Y₂NiOs₃ (0001) surface (space group P6₃/mmc), spin-unpolarized
functional: r2SCAN meta-GGA
surface energy per unit area: 1.77 J/m²

NaNbS6 (space group Cc), (100) surface
functional: r2SCAN+rVV10
surface energy per unit area: 0.31 J/m²

Rb₃Mg₂H₇ (space group I4/mmm)
functional: r2SCAN meta-GGA
weight fraction released as H₂ in the first step: 0.32 %

nickel orthosilicate spinel
functional: HSE06 hybrid DFT
theoretical minimum direct energy gap: 4.98 eV
mass density: 5.34 g cm⁻³
energy relative to competing phases: 17 meV/atom
measured: density = 5.35 g/cm³ (spinel)

CaCuP (space group P6₃/mmc)
functional: the RPA on a reaction (on r2SCAN's orbitals)
energy released on reaction with solid S (RPA): 2.31 eV per S atom

MnSn(BO₃)₂ (space group R3̄)
functional: r2SCAN+U
mass density: 4.77 g cm⁻³
energy relative to competing phases: -22 meV/atom
measured: density = 4.81 g/cm³ (tusionite)

Sr4Al6O12S (space group I-43m)
functional: r2SCAN meta-GGA
magnetic moment per atom: 0.00 μ_B/atom

chalcopyrite magnesium germanium phosphide
functional: HSE06 hybrid DFT
theoretical minimum direct energy gap: 2.11 eV
theoretical E_g (with SOC): 2.10 eV
measured: MgGeP2 (sphalerite, F-43m): band gap = 2.0 eV